Simulation summary

Crystal, Case, Theory, Average Mo–O_phenol distance [Å], Mean Mo=O distance [Å], H-bond count with outer waters (solute as donor), Number of H-bonds accepted by the solute from the outer waters
[MoO₂(C₆H₄O₂)₂]²⁻ dissolved in water, "octahedral, singlet, ligand bound by 4 phenolic O; ligand, in any protonation state: catecholate", B3LYP-D4/C-PCM with 12 explicit outer waters, 2.070, 1.743, 0.00, 7